[r2SCAN] RaCd₂As₂ (112̄0) [P3̄m1], slab thickness = 9.1 Å: ionisation energy = 3.82 eV
[HSE06] LiMnCl₃ [R3̄]: net magnetization = 1.00 μB/atom
[LDA] MgZn5S5Se [P3m1], neutral Se vacancy, 48-atom cell, from the pure elements (remark: doubtful: it includes the strain energy of another functional's geometry): formation enthalpy = 4.04 eV
[AM05] VZn₇ [Fm3̄m], Cr(V) center, 1 of 4 replaced (remark: doubtful): DOS within ~0.4 eV of EF = 0.397 states/eV per atom, spin polarization around the Fermi energy = -0.87 %, total spin magnetic moment of the cell = 0.800 μ_B, largest on-site spin moment = 2.282 μ_B
[BEEF-vdW] Co6Al5Ge [Cmmm], (010) surface, 12.0 Å film: DOS within ~0.2 eV of EF = 0.530 states/eV per atom, largest on-site spin moment = 0.001 μ_B
[PBEsol] PdNi₅ [P3̄m1]: a = 2.531 Å, c-axis lattice parameter = 12.16 Å
[r2SCAN+D3(BJ)-ATM] Rb2Na3Br5 [C2/m]: electron band mass = 0.36 mₑ
[HSE06] KIBr2 [R-3m], neutral Br vacancy, 28-atom cell, from the pure elements (remark: doubtful: it includes the strain energy of another functional's geometry): formation enthalpy = 1.40 eV
[LDA] Sc2S3, Se substituting for S (3-fold site) in a sheet, 1 in 21 (remark: doubtful: it includes the strain energy of another functional's geometry): substitution energy = 0.58 eV
[r2SCAN] VWSi4 [P4/mmm], (101) surface, 8.8 Å film: calculated energy gap = 0.00 eV
[SevenNet-0 (machine-learned potential)] BaCaCdAsBi [Cmc2₁]: enthalpy of formation = -0.88 eV/atom
[PBEsol] YMn₂GeSi (100) [I4mm], slab thickness = 7.7 Å: mean nearest-neighbour (NN) spacing = 2.454 Å, slab thickness d between the centres of the outermost atoms = 6.062 Å, closest atom–atom distance = 2.284 Å
[PET-OMat-S (machine-learned potential)] Co₃Si [P6₃/mmc], Ga(Si) center, 1 of 6 replaced: substitution energy = 0.90 eV
[PBEsol+DMFT] Z-phase TaCrN (101) [P4/nmm], slab thickness = 11.1 Å: maximum dynamically screened moment of a d shell in the paramagnetic state = 0.764 μ_B, largest equal-time local magnetic moment of any d shell = 2.249 μ_B, effective mass enhancement = 1.337
[r2SCAN] RbK5P2 [P3m1], Ge substituting for P (next to 8 K and 3 Rb), 1 in 6: a = 5.745 Å, c-axis lattice parameter = 10.36 Å, ⟨dNN⟩ (dopant site, 11-fold coordination) = 3.645 Å, volume change per atom = 3.290 %
[r2SCAN] Zr₂Ge, (100) thin film, about 8 Å thick, with antimony in place of the outermost germanium: work function = 3.71 eV
[r2SCAN] Cr₂Fe [Fmmm]: average Fermi velocity = 4.235 10⁵ m/s
[PBEsol] Ba₂MoO₄ [I4/mmm]: DOS within ~0.2 eV of EF = 0.402 states/eV per atom
[HSE06] Zr₅C₄O [C2/m]: DOS within ~0.4 eV of EF = 0.247 states/eV per atom
[r2SCAN] inverse trirutile Cr₂WO₆ (100) [P4₂/mnm], slab thickness = 9.1 Å (remark: not the ground state): surface energy γ = 1.47 J/m2
[PBEsol] SrRhGa3 [I4mm]: cell volume per atom = 19.8 Å³/atom
[r2SCAN+rVV10] MgScCu₂ (101̄0) [P6₃/mmc], slab thickness = 11.4 Å: surface energy γ = 1.88 J/m2
[r2SCAN+SOC] CaMgBi (100) [I4/mmm], slab thickness = 6.8 Å (remark: doubtful: it includes the strain energy of another functional's geometry): surface energy γ = 0.78 J/m2
[PBEsol] Co4PdNi [P-6m2], (11-20) surface, 5.1 Å film: net magnetization = 1.36 μB/atom